{"formula": "additional antimony atom in the amorphous AlN matrix", "case": "total charge +1, sample mean over the set of cells", "xc": "DFT (r2SCAN)", "remark": "a learned potential made the glass", "Sb Bader charge, transition-state configuration of migration [e]": 0.14, "total spin moment at the transition state (TS) of the hop [μ_B]": 0.0, "distance between Sb and the closest neighboring atom in the activated state of migration [Å]": 1.98, "saddle-point strain energy of the amorphous network during migration [eV]": 8.58}
{"formula": "V_O defect in the interface region of a-SiO2 on a-InGaZnO4, interface model 2", "case": "a-InGaZnO4 side of interface 1, d = 3.2 Å", "xc": "TASK", "remark": "one site in one model; shallow levels aren't counted; the defect moves or rebonds away from this site; a lower structure may be missing", "stable charge state across the a-InGaZnO4 band gap [e]": 2}
{"formula": "AlN(10-10), with one F on each top Al and one H on each top N", "case": "B atom (in BCl2; bonded to 2 Cl, and to F of the surface) of reacted BCl3 (split into BCl2F (with F from the slab, with no bond to the surface) and Cl (on Al)), coverage 1.08 per nm²", "xc": "HSE06 ΔSCF on r²SCAN+rVV10 geometries", "remark": "not checked against measurements; other products may be lower", "B 1s XPS peak shift in binding energy, referenced to B with 3 bonded Cl neighbours in BCl3 vapour [eV]": 0.30}
{"formula": "gaseous YH(NMe2)2", "case": "name: bis(dimethylamido)hydridoyttrium", "xc": "G0W0@ωB97X-D3(BJ)//ωB97X-D3(BJ)", "remark": "not checked against measurements", "BE of occupied level 7 (levels counted from the highest, degeneracies grouped) [eV]": 14.9, "BE of occupied level 8 (levels counted from the highest, degeneracies grouped) [eV]": 15.2, "BE of occupied level 9 (levels counted from the highest, degeneracies grouped) [eV]": 15.6, "BE of occupied level 10 (levels counted from the highest, degeneracies grouped) [eV]": 19.6, "BE of occupied level 11 (levels counted from the highest, degeneracies grouped) [eV]": 22.7, "BE of occupied level 12 (levels counted from the highest, degeneracies grouped) [eV]": 26.7}
{"formula": "the reaction Ru(dmbd)(CO)3* → Ru(dmbd)(CO)2* + CO* on Ru(0001) precovered with 3.8 CO per nm²", "case": "1.59 nm² cell, dmbd: 2,3-dimethylbutadiene", "xc": "harmonic transition-state theory on rev-vdW-DF2", "remark": "this method missed its lab check on clean surfaces' barriers; a ligand is bound by another atom than usual; an adsorbed state may be short-lived; may be too fast, as any rise to the separated fragments isn't counted", "base-10 logarithm of the forward reaction rate constant in s⁻¹ at 200 °C": 8.5, "base-10 logarithm of the forward reaction rate constant in s⁻¹ at 300 °C": 9.3, "base-10 logarithm of the forward reaction rate constant in s⁻¹ at 400 °C": 9.8}
{"formula": "gaseous 1,4-C6H4(NH2)2", "case": "name: 1,4-diaminobenzene", "xc": "binary-encounter-Bethe (BEB) theory on G0W0 levels//ωB97X-D3(BJ)", "remark": "not checked against measurements", "Maxwellian-averaged ionization rate coefficient at an electron temperature of 2 eV [m³/s]": 1.1e-15, "Maxwellian-averaged ionization rate coefficient at an electron temperature of 3 eV [m³/s]": 6.3e-15, "Maxwellian-averaged ionization rate coefficient at an electron temperature of 5 eV [m³/s]": 3.3e-14, "Maxwellian-averaged ionization rate coefficient at an electron temperature of 10 eV [m³/s]": 1.5e-13}
{"formula": "isolated slab with 6 metal-atom layers built from bulk antipolar Pbca Hf0.5Zr0.5O2 in the (100) orientation", "case": "orientation given in the axes of a 10.0 × 5.2 × 5.1 Å cell, Hf planes alternating with Zr planes, 2 HCl per surface, in-plane cell area 27 Å²", "xc": "LDA on r²SCAN+rVV10 geometries", "remark": "not checked against measurements; the bare film is only metastable", "integral adsorption energy per HCl, starting from the uncovered film (negative for exothermic uptake) [eV]": -2.133}
{"formula": "β-Si3N4 (0001) facet functionalized with NH2 at 6.0/nm² and NH at 6.0/nm²", "case": "C atom (in a molecule with no bond to the surface; bonded to O and 3 C; C-O 1.42 Å, C-C 1.53 Å) of intact adsorbed Hf(OtBu)4, adsorbed at a surface density of 0.67 × 10¹⁴ per cm²", "xc": "HSE06 ΔSCF on r²SCAN+rVV10 geometries", "remark": "not checked against measurements", "core-level C 1s binding-energy shift (relative to C bonded to O and 3 C in gaseous Hf(OtBu)4) [eV]": -0.08}
{"formula": "amorphous SiO2 with 4.1 OH per nm²", "case": "band of the umbrella of CH3 bonded to C (one mode per cell) at the reacting site before the step O-H* + O-Si(nPr)Cl2* → (O)2Si(nPr)Cl* + HCl (earlier: Si(nPr)Cl3 binds at O-H and loses Cl as HCl), 1.5 nm² cell", "xc": "DFT (PBEsol)", "remark": "not checked against measurements; one small patch, and a learned potential made the glass; rough, from few k-points", "total in-plane IR intensity per cell (both components added) [km/mol]": 11}
{"formula": "In-Ga-O in the amorphous phase (In:Ga at. ratio 1:5)", "case": "O atom (bonded to 3 Ga at 1.81 to 1.89 Å), pristine, quenched model 8", "xc": "HSE06 on r²SCAN geometries", "remark": "such values missed their lab check; a learned potential made the glass", "¹⁷O C_Q [MHz]": 5.09}
{"formula": "RhAl", "sg": "Pm-3m", "case": "Mo migration by the vacancy mechanism, on Rh's site, paired with a vacancy of Rh", "xc": "RPBE on r²SCAN geometries", "remark": "the same calculation in r2SCAN missed its lab check", "Ea for diffusion at constant cv [eV]": 3.27}
{"formula": "α-alumina", "case": "Cl_{O}–Zn_{Al} complex, charge state +1, total spin 1/2, approximate point group C1", "xc": "hybrid DFT (HSE06)", "total aluminum spin population [electrons]": -0.02, "total chlorine spin population [electrons]": 0.01, "total oxygen spin population [electrons]": 1.01, "total zinc spin population [electrons]": 0.00}
{"formula": "additional titanium atom in the amorphous LaAlO3 matrix", "case": "q = +4, midgap Fermi level, mean over the most stable site in each supercell", "xc": "DD-PBE0 on r²SCAN geometries", "remark": "not checked against measurements; a learned potential made the glass", "solution energy relative to a free Ti atom [eV]": -8.47}
{"formula": "substitutional Cr on the Al site at the Σ3 (111)[1-10] symmetric tilt grain boundary of CsCl-type RuAl", "case": "0.62 nm² per solute atom", "xc": "RPBE", "remark": "not checked against measurements; the fracture surfaces are metastable", "free-surface minus interface segregation energy per solute atom (Rice-Wang, negative = embrittling), with the most stable site on either fracture surface [eV]": -0.65}
{"formula": "Mo((CH3)3CN)2(N(CH3)2)2 adsorbed on Mo(110) precovered with 5.7 CH3 per nm²", "case": "1.75 nm² cell", "xc": "rev-vdW-DF2", "C-C bond length of the adsorbed species [Å]": 1.54, "maximum Mo–N bond distance in the adsorbate [Å]": 1.98, "maximum C–N bond distance in the adsorbate [Å]": 1.45}
{"formula": "amorphous In-Ga oxide (In:Ga = 1:2)", "case": "In atom (neighbours O at 2.02, 2.07, 2.17, 2.18 and 2.24 Å; nearest metal Ga at 3.08 Å; 3.07 Å from the defect) at an O vacancy (charge +2; the missing O was bonded to 1 In and 2 Ga; nearest metals Ga at 2.4 Å, In at 2.5 Å, Ga at 2.5 Å, In at 3.1 Å and Ga at 3.6 Å)", "xc": "r²SCAN ΔSCF", "remark": "not checked against measurements; a learned potential made the glass; includes a lasting rearrangement of the glass; without the cell's charged background, about 0.2 eV higher per unit of positive charge", "In 3d binding energy relative to the average for indium in the defect-free film [eV]": 0.03}
{"formula": "one F atom on free-standing graphene with a trivacancy", "xc": "RPBE-D3(0) on r²SCAN+rVV10 geometries", "remark": "barely checked against measurements", "binding energy at the most stable site (relative to the free atom, positive if bound) [eV]": 4.82, "ΔE relative to ½ F2, deepest site [eV]": -3.85, "lowest-energy-site energy relative to adsorption on the pristine layer [eV]": -3.29}
{"formula": "amorphous Al2O3 on amorphous In3GaZn2O8", "case": "O atom (bonded to 1 H at 1.00 Å, 1 Zn at 1.97 Å, 1 Ga at 2.02 Å and 1 In at 2.35 Å; bonded to the added H; 1.6 Å into the amorphous In3GaZn2O8 from the interface) at an O vacancy with added H (charge +3; 0.9 Å into the amorphous In3GaZn2O8 from the interface) in a stack", "xc": "HSE06 ΔSCF", "remark": "atoms' shifts narrowly missed their lab check; one small model of the interface; includes a wider rearrangement of the stack; atoms move off their sites; the passivant doesn't stay bonded at the defect", "ΔEB(O 1s) referenced to the average line position inside the a-In3GaZn2O8 layer without the defect [eV]": 2.13}
{"formula": "amorphous In-Ga-Zn-O (In:Ga:Zn = 5:1:6)", "case": "H atom (of a hydroxyl; nearest O at 0.974 and 2.00 Å; its O has Ga at 1.96 Å (which has 5 O), In at 2.18 Å (6 O), Zn at 2.33 Å (5 O)) at interstitial H (charge -1; as a hydroxyl; nearest metals Zn at 2.4 Å, Zn at 2.4 Å, Zn at 2.4 Å, Ga at 2.6 Å and In at 2.7 Å)", "xc": "DFT (r2SCAN)", "remark": "such values missed their lab check, which had only other elements; a learned potential made the glass; it may ionize in a larger cell; metals trap two of the electrons, and in HSE06 such forms are almost never as stable as charge +1; includes a lasting rearrangement of the glass", "quadrupolar coupling C_Q(²H) [MHz]": 0.263, "quadrupole asymmetry parameter η": 0.04}
{"formula": "hexagonal gallium nitride", "case": "Mg_{Ga}–Sc_{Ga} complex, charge -1, atom: Sc with 4 N at 2.03 to 2.07 Å, part of the defect", "xc": "r²SCAN ΔSCF", "remark": "such values missed their lab check, which had only other elements", "Sc 2p binding energy minus that of scandium substituting for gallium in charge state 0 [eV]": -0.53, "initial-state contribution to the Sc 2p core-level shift relative to substitutional Sc on the Ga site in charge state 0 [eV]": -0.55, "final-state relaxation contribution to the Sc 2p BE shift (reference: Sc on the Ga sublattice at charge 0) [eV]": 0.02}
{"formula": "β-ZrF4 (-111) surface", "case": "ligand transfer F* + In(CH3)3 → CH3* + InF(CH3)2, which hands CH3 to a top Zr atom (originally bonded to 6 F), cell area 1.80 nm²", "xc": "HSE06-D3(BJ)//r²SCAN+rVV10", "remark": "r2SCAN+rVV10 missed its lab check on barriers; a higher saddle may lie on the way; a ligand has nearly transferred in the adsorbed state; a lower path may exist; the barrier may be largely the molecule's release from another site; the saddle may be that of another motion", "barrier height measured from the adsorbed state [eV]": 0.61}
{"formula": "Si0.5Ge0.5(100)-(2×1), with one Cl on each dimer atom", "case": "etch step (*Ge)GeCl3 → *GeCl + GeCl2(g) (GeCl2 leaving; once the site has reacted with 2 HCl), at the Ge that starts bonded to Cl at 2.15, Cl at 2.15, Cl at 2.16 and Ge at 2.49 Å, whose 2.15 Å bond breaks, whose 2.49 Å bond breaks, 1.22 nm² cell", "xc": "HSE06-D3(BJ)//r²SCAN+rVV10 with a ωB97M-V cluster correction", "remark": "r2SCAN+rVV10 missed its lab check on barriers; includes the strain of a crowded layer; one random arrangement of the alloy", "reaction barrier height [eV]": 1.04}
{"formula": "amorphous In-Ga-Zn-O (In:Ga:Zn = 3:2:1)", "case": "Zn atom (with a share of the trapped electrons; neighbours O at 1.91, 2.01 and 2.17 Å; nearest metal Ga at 2.39 Å; 1.48 Å from the defect) at an O vacancy with one H 3.5 Å away (charge -1; as H on metal; the missing O was bonded to 1 Ga and 3 Zn; the metals nearest to the vacant site are Zn at 1.5 Å, Ga at 1.7 Å, Zn at 2.0 Å, In at 3.3 Å and Ga at 3.5 Å)", "xc": "DFT (r2SCAN)", "remark": "not checked against measurements; a learned potential made the glass; metals trap two of the electrons, and in HSE06 such forms are almost never as stable as charge +1; without the cell's charged background, about 0.2 eV higher per unit of positive charge; with the core hole its sign may differ", "initial-state Zn 1s core-level binding energy shift relative to the Zn average in the defect-free film [eV]": 0.86, "initial-state Zn 1s core-level binding energy shift relative to the same atom in the defect-free structure [eV]": 1.16}
{"formula": "a single Nb adatom on W(110)", "xc": "r²SCAN+rVV10", "d_min(adatom–W) at the saddle point of the lowest-energy hopping path [Å]": 2.47, "adatom height at the transition state of the easiest hop, relative to the clean surface's outermost atom [Å]": 1.98, "Bader charge at the saddle point for the most favorable hop [e]": 0.44, "adatom local spin magnetic moment, magnitude, by Hirshfeld analysis at the saddle of the minimum-barrier hop [μ_B]": 0.00}
{"formula": "In-Zn-O in the amorphous phase (In:Zn at. ratio 1:3)", "case": "O atom (of a hydroxyl; neighbours Zn at 2.09 Å (which has 4 O), In at 2.19 Å (6 O), In at 2.34 Å (6 O); H at 0.986 Å; 0.99 Å from the defect) at interstitial H (charge +1; as a hydroxyl; nearest metals Zn at 2.4 Å, Zn at 2.4 Å, Zn at 2.6 Å, In at 2.6 Å and In at 2.9 Å)", "xc": "DFT (r2SCAN)", "remark": "such values missed their lab check; a learned potential made the glass", "¹⁷O C_Q [MHz]": -5.23, "quadrupole asymmetry parameter η": 0.45}
{"formula": "initially bare monoclinic ZrO2(-111), then modified (O replaced by 2 F: 3.0 per nm²)", "case": "recoil ejection of Zr from the surface, kick along the outward normal to the Zr atom, which has 4 Zr-O and 3 Zr-F bonds to the surface and lies 1.76 Å below the highest atom, 1.33 nm² cell at 0 K, one trajectory after a recoil of 20.15 eV", "xc": "r²SCAN molecular dynamics", "increase in potential energy at t = 8.31 fs [eV]": 1.89, "increase in potential energy at t = 17.41 fs [eV]": 4.82, "increase in potential energy at t = 25.9 fs [eV]": 6.63, "increase in potential energy at t = 37.77 fs [eV]": 8.77, "increase in potential energy at t = 54.16 fs [eV]": 11.43, "increase in potential energy at t = 77.91 fs [eV]": 12.03}
{"formula": "the reaction SiICH3* → CH3* + SiI* on Si/Ti-terminated Ti5Si3(0001)", "xc": "harmonic transition-state theory on RPBE//rev-vdW-DF2", "remark": "the program warned about an electronic state; the saddle has no imaginary mode on a rigid slab", "base-10 logarithm of the forward reaction rate constant in s⁻¹ at 200 °C": 0.9, "base-10 logarithm of the forward reaction rate constant in s⁻¹ at 300 °C": 3.2, "base-10 logarithm of the forward reaction rate constant in s⁻¹ at 400 °C": 4.7, "log10 of the reverse rate coefficient in s⁻¹ per surface site at 300 °C, for unit coverages of the reacting species": 2.4}
{"formula": "AlF3* → AlF2* + F* on Pt(111)", "xc": "optB88-vdW//rev-vdW-DF2", "remark": "the same calculation in rev-vdW-DF2 missed its lab check", "Ea from the adsorbed reactant [eV]": 1.27, "TS energy vs. gas-phase reactant [eV]": 0.20}
{"formula": "cubic InAl3As4", "sg": "P-43m", "case": "point defect Rh_{Al}, chemically ordered alloy", "xc": "DD-RSH-CAM", "emission FWHM at 300 K for electron capture in charge state +1 [eV]": 0.21}
{"formula": "low-density a-InGaZnO4 (ρ = 5.53 g/cm³)", "case": "Zn atom (bonded to 4 O; 2.32 Å from the defect) at two interstitial H from a split H2 (charge 0; as one H on metal and a hydroxyl; the metals nearest to either H are Zn at 1.7 Å, Zn at 1.7 Å, Zn at 2.3 Å, Ga at 2.4 Å and Ga at 2.6 Å)", "xc": "HSE06 on r²SCAN geometries", "remark": "such values missed their lab check; a learned potential made the glass", "⁶⁷Zn NQCC (C_Q) [MHz]": -30.2}
{"formula": "aqueous cleavage of the Si-O bond of Si(OH)3-OGe(OH)3 (a cluster model of SiGe's oxide) by HF with H3PO4", "case": "3 more waters included explicitly, 1 mol dm⁻³ etchant with its components already associated, proceeds associatively", "xc": "r²SCAN-D4/SMD//B3LYP-D4", "remark": "this method missed its lab check", "relative free energy of the product complex (PC) at 25 °C, with the sum of the isolated reactants set to zero [kJ mol⁻¹]": -17.6}
{"formula": "aqueous cleavage of the Si-O bond of Si(OH)-O at a corner of the cube Si8O12, whose other corners bear H (a cluster model of SiO2) by water (helped by H3PO4)", "case": "3 extra explicit H2O, [etchant] = 1 M, associative pathway", "xc": "ωB97M-V/C-PCM//B3LYP-D4", "remark": "this method missed its lab check", "maximum Gibbs energy rise from the reactants or any minimum to a later transition state at 25 °C [kJ mol⁻¹]": 95.5, "lg(k/s⁻¹) per bond from Eyring theory at 25 °C and c(etchant) = 1 mol/L": -3.9}